DFT results

SnGaAuZr (Pmmm) was studied in DFT (r2SCAN), where its unscreened Drude plasma energy equals 5.39 eV, its smallest principal Drude plasma energy ħω_p equals 4.74 eV, its energy of the lowest plasmon mode equals 14.15 eV, its solar-weighted absorptance of an optically thick sample equals 40 %, its visible light transmission (VLT) through a 10 nm film equals 17 % and its bandwidth of hyperbolic dispersion equals 0.00 eV.